## Ge(111), with one F on each top Ge atom, etch step (*Ge)3GeF + MeOH(g) → (*Ge)3Ge(OCH3) + HF(g) (MeOH replacing F), 1.25 nm² cell
transition-state theory on RPBE//r²SCAN+rVV10 results
remark: r2SCAN+rVV10 missed its lab check on barriers
log10 of the pseudo-first-order rate constant in s⁻¹ per free site, from the gas at 1 Torr and 25 °C: -9.8
log10 of the pseudo-first-order rate constant in s⁻¹ per free site, from the gas at 1 Torr and 250 °C: -5.3
log10 of the pseudo-first-order rate constant in s⁻¹ per free site, from the gas at 1 Torr and 600 °C: -2.7

## α-quartz SiO₂ (101̄0) slab, vicinal silanol coverage 7.6 nm⁻², etch step (*O)SiF3 + HF(g) → *OH + SiF4(g) (HF breaking the last Si-O back bond; once the site has reacted with 2 HF), 1.31 nm² surface cell
transition-state theory on r²SCAN+rVV10 results
remark: this method missed its lab check on barriers
common logarithm of the rate in s⁻¹ per empty site for crossing the barrier from the gas at 1 Torr and 250 °C: -3.6
common logarithm of the rate in s⁻¹ per empty site for crossing the barrier from the gas at 1 Torr and 600 °C: -1.3
log10 of the elementary-step rate constant in s⁻¹ from the adsorbed state at T = 25 °C: -7.8
log10 of the elementary-step rate constant in s⁻¹ from the adsorbed state at T = 250 °C: 0.8
log10 of the elementary-step rate constant in s⁻¹ from the adsorbed state at T = 600 °C: 5.4